Simulation summary

1. half-Heusler HfPtPb(110) surface, thickness t = 9.1 Å: vdW-DF-C09 work function 4.01 eV
2. MgTiIrGa (space group F-43m), (110) surface, 6.6 Å film: HSEsol+SOC work function 4.08 eV
3. WIr2In(110) surface (space group P4/mmm, tetragonal), thickness t = 4.0 Å: HSE06 work function 4.72 eV
4. Ti2NiAl(100) surface (space group I4/mmm, tetragonal), thickness t = 6.2 Å: optPBE-vdW work function 4.26 eV